Simulation summary

crystal & case & method & remark & reaction energy of ligand uptake [eV] \\
\hline
fluorinated α-Al2O3(0001), with 10.2 F per nm² & reaction Al(PMe3)* + PMe3(g) → Al(PMe3)2* at a top Al atom (originally bonded to 3 F and 3 O), in a rebuilt form of the surface, 1.37 nm² cell & HSE06-D3(BJ)//r2SCAN+rVV10 & not checked against measurements; a state may be metastable; the starting site has a lower form; the surface has many rebuilt forms, and lower ones may exist & -0.27 \\
surface-fluorinated wurtzite ZnO(10-10), θ(F) = 11.9 nm⁻² & reaction Zn* + F* + SiH4(g) → ZnH* + SiH3F(g) at a top Zn atom (originally bonded to 4 F and 1 O), periodic surface cell, 1.34 nm² in area & ωB97M-V//r2SCAN+rVV10 & not checked against measurements; a state may be metastable; the surface is metastable, as it has a lower form & -0.08 \\
fluorinated β-Ga2O3(010) with 11.6×10¹⁴ F/cm² & reaction Ga* + PEt3(g) → Ga(PEt3)* at a top Ga atom (originally bonded to 3 F and 2 O), periodic surface cell, 1.37 nm² in area & ωB97M-V//r2SCAN+rVV10 & not checked against measurements; the surface is metastable, as it has a lower form & -2.57 \\
α-AlF3(01-12) with one added AlF3 unit & reaction Al(NMe2)* + F* + Ga(NMe2)3(g) → Al(NMe2)2* + GaF(NMe2)2(g) at the added Al atom (originally bonded to 5 F), 1.92 nm² cell & ωB97M-V//r2SCAN+rVV10 & not checked against measurements & 0.05 \\
InF3(01-12) & reaction In* + F* + HI(g) → InI* + HF(g) at a top In atom (originally bonded to 6 F), 1.17 nm² cell & r2SCAN+rVV10 & not checked against measurements & -0.60 \\
fluorinated anatase TiO2(101) at an F density of 10.3 per nm² & reaction Ti(acac)* + F* + Sn(acac)2(g) → Ti(acac)2* + SnF(acac)(g) at a top Ti atom (originally bonded to 4 O and 2 F), periodic surface cell, 1.16 nm² in area & RPBE//r2SCAN+rVV10 & not checked against measurements; crowded by its periodic images & 0.73 \\
chlorinated (-111)-oriented slab of monoclinic HfO2 with 9.2 × 10¹⁴ chlorine atoms per cm² & reaction HfI2* + Cl* + HI(g) → HfI3* + HCl(g) at a top Hf atom (originally bonded to 4 O and 3 Cl), periodic surface cell, 1.31 nm² in area & RPBE//r2SCAN+rVV10 & not checked against measurements; includes the strain of a crowded layer; may include a rearrangement of the surface & -0.46 \\
low-cristobalite SiO2(101) with 4.9 F per nm² & reaction Si* + F* + HBr(g) → SiBr* + HF(g) at a top Si atom (originally bonded to 3 O and 1 F), periodic surface cell, 1.63 nm² in area & rev-vdW-DF2//r2SCAN+rVV10 & not checked against measurements & 0.55 \\
F-terminated m-ZrO2(-111) (18.0 F nm⁻²) & reaction ZrBr* + F* + HBr(g) → ZrBr2* + HF(g) at a top Zr atom (originally bonded to already come out onto the surface, 6.4 Å from its site, and has 6 F), reconstructed surface, 1.33 nm² cell & RPBE//r2SCAN+rVV10 & not checked against measurements; a state may be metastable; the surface has many rebuilt forms, and lower ones may exist; the surface is metastable, as it has a lower form & 0.38 \\
fluorinated bixbyite In2O3(111), with 3.4 F per nm² & reaction In(acac)* + F* + Hacac(g) → In(acac)2* + HF(g) at a top In atom (originally bonded to 3 O and 3 F), 1.78 nm² cell & rev-vdW-DF2//r2SCAN+rVV10 & not checked against measurements; a state may be metastable & 0.42 \\
HfF4(100) surface with one added formula unit of HfF4 & reaction Hf(acac)2* + F* + Sn(acac)2(g) → Hf(acac)3* + SnF(acac)(g) at the added Hf atom (originally bonded to 6 F), periodic surface cell, 1.52 nm² in area & ωB97M-V//r2SCAN+rVV10 & not checked against measurements; a state may be metastable; crowded by its periodic images & -0.63 \\
LaF3 surface with (0001) orientation & reaction La* + F* + Al(CH3)3(g) → La(CH3)* + AlF(CH3)2(g) at a top La atom (originally bonded to 9 F), periodic surface cell, 1.33 nm² in area & ωB97M-V//r2SCAN+rVV10 & not checked against measurements & 0.87 \\
MgCl2 surface with (10-14) orientation & reaction Mg(OiPr)* + Cl* + iPrOH(g) → Mg(OiPr)2* + HCl(g) at a top Mg atom (originally bonded to 5 Cl), periodic surface cell, 1.56 nm² in area & r2SCAN+rVV10 & not checked against measurements & 0.35 \\
Co(0001) with an adatom & reaction Co* + PF3(g) → Co(PF3)* at the added Co atom (originally bonded to 3 Co), 1.31 nm² cell & RPBE//r2SCAN+rVV10 & not checked against measurements; a state may be metastable & -0.62 \\
ZrF4 (β polymorph), (-111) surface & reaction Zr* + F* + Zn(C2H5)2(g) → Zr(C2H5)* + ZnF(C2H5)(g) at a top Zr atom (originally bonded to 6 F), periodic surface cell, 1.80 nm² in area & rev-vdW-DF2//r2SCAN+rVV10 & not checked against measurements & 1.09 \\
non-crystalline HfF4 & reaction Hf(acac)* + F* + Sn(acac)2(g) → Hf(acac)2* + SnF(acac)(g) at a top Hf atom (originally bonded to 6 F), periodic surface cell, 1.39 nm² in area & ωB97M-V//r2SCAN+rVV10 & not checked against measurements; a state may be metastable; one site of one small amorphous model & -0.64 \\
GaF3(01-12) with one added GaF3 unit & reaction Ga(acac)* + F* + Sn(acac)2(g) → Ga(acac)2* + SnF(acac)(g) at the added Ga atom (originally bonded to 6 F), 2.01 nm² cell & HSE06-D3(BJ)//r2SCAN+rVV10 & not checked against measurements; a state may be metastable & -1.20 \\
ZnF2 surface with (110) orientation & reaction Zn* + F* + Si(CH3)3(OCH3)(g) → Zn(OCH3)* + SiF(CH3)3(g) at a top Zn atom (originally bonded to 5 F), periodic surface cell, 1.65 nm² in area & rev-vdW-DF2//r2SCAN+rVV10 & not checked against measurements & -0.57 \\
CuCl2 surface with (001) orientation & reaction Cu* + Cl* + Hacac(g) → Cu(acac)* + HCl(g) at a top Cu atom (originally bonded to 4 Cl), periodic surface cell, 1.67 nm² in area & rev-vdW-DF2//r2SCAN+rVV10 & not checked against measurements; a lower magnetic state may exist; its electronic state is in doubt & 1.08 \\
NiCl2 surface with (10-14) orientation & reaction Ni(HCOO)* + Cl* + HCOOH(g) → Ni(HCOO)2* + HCl(g) at a top Ni atom (originally bonded to 5 Cl), periodic surface cell, 1.44 nm² in area & RPBE//r2SCAN+rVV10 & not checked against measurements & 0.83 \\
MgF2 surface with (110) orientation & reaction Mg* + PMe3(g) → Mg(PMe3)* at a top Mg atom (originally bonded to 5 F), periodic surface cell, 1.58 nm² in area & r2SCAN+rVV10 & not checked against measurements & -1.42 \\
YF3 surface with (010) orientation & reaction Y(acac)2* + F* + Hacac(g) → Y(acac)3* + HF(g) at a top Y atom (originally bonded to 8 F), periodic surface cell, 1.66 nm² in area & rev-vdW-DF2//r2SCAN+rVV10 & not checked against measurements; a state may be metastable & 0.65 \\
fivefold site of ScF3(100) & reaction Sc(py)* + pyridine(g) → Sc(py)2* (py = pyridine) at a top Sc atom (originally bonded to 5 F), periodic surface cell, 1.62 nm² in area & HSE06-D3(BJ)//r2SCAN+rVV10 & not checked against measurements; a state may be metastable & -0.21 \\
α-PdCl2(110) slab & reaction Pd(NH3)* + NH3(g) → Pd(NH3)2* at a top Pd atom (originally bonded to 4 Cl), periodic surface cell, 1.55 nm² in area & HSE06-D3(BJ)//r2SCAN+rVV10 & not checked against measurements & -1.19 \\
CoCl2(10-14) surface with one added formula unit of CoCl2 & reaction Co* + pyridine(g) → Co(py)* (py = pyridine) at the added Co atom (originally bonded to 4 Cl), periodic surface cell, 1.49 nm² in area & rev-vdW-DF2//r2SCAN+rVV10 & not checked against measurements & -1.93 \\
pristine Cr2O3(01-12) surface & reaction Cr(acac)2* + Hacac(g) → Cr(acac)3* + H* (on O) at a top Cr atom (originally bonded to 5 O), periodic surface cell, 1.32 nm² in area & r2SCAN+rVV10 & not checked against measurements; a state may be metastable; crowded by its periodic images & -1.40 \\
SnF4 surface with (001) orientation & reaction Sn(CH3)3* + F* + CH4(g) → Sn(CH3)4* + HF(g) at a top Sn atom (originally bonded to 6 F), periodic surface cell, 1.65 nm² in area & rev-vdW-DF2//r2SCAN+rVV10 & not checked against measurements; a state is an ion pair, not a neutral adsorbed molecule; a state may be metastable & 1.21 \\
BaF2(111) & reaction Ba(acac)* + F* + Sn(acac)2(g) → Ba(acac)2* + SnF(acac)(g) at a top Ba atom (originally bonded to 7 F), 1.48 nm² cell & ωB97M-V//r2SCAN+rVV10 & not checked against measurements & -0.12 \\
F-terminated m-ZrO2(-111) (18.0 F nm⁻²) & reaction Zr* + F* + SiBr4(g) → ZrBr* + SiFBr3(g) at a top Zr atom (originally bonded to already come out onto the surface, 6.4 Å from its site, and has 6 F), reconstructed surface, 1.33 nm² cell & r2SCAN+rVV10 & not checked against measurements; a state may be metastable; the surface has many rebuilt forms, and lower ones may exist; the surface is metastable, as it has a lower form & -0.34 \\
F-covered bixbyite Y2O3(111) with 3.1 F atoms per nm² & reaction Y* + F* + HCOOH(g) → Y(HCOO)* + HF(g) at a top Y atom (originally bonded to 3 O and 3 F), periodic surface cell, 1.94 nm² in area & ωB97M-V//r2SCAN+rVV10 & not checked against measurements; a state may be metastable & 0.15 \\
amorphous HfOF2 & reaction Hf(CH3)* + F* + CH4(g) → Hf(CH3)2* + HF(g) at a top Hf atom (originally bonded to 6 F), 1.39 nm² cell & rev-vdW-DF2//r2SCAN+rVV10 & not checked against measurements; one site of one small amorphous model & 2.67 \\
bare rutile SnO2(110) & reaction Sn* + CF3COOH(g) → Sn(CF3COO)* + H* (on O) at a top Sn atom (originally bonded to 5 O), 1.29 nm² cell & HSE06-D3(BJ)//r2SCAN+rVV10 & not checked against measurements; sensitive to the slab's thickness & -3.02 \\